First-principles data

AgIn5(1 1 0) surface [P4/mmm], 6.9 Å thick film; DFT (r2SCAN); mean nearest-neighbour (NN) spacing 3.106 Å; slab thickness between the outermost nuclei 5.267 Å; closest atom–atom distance 2.802 Å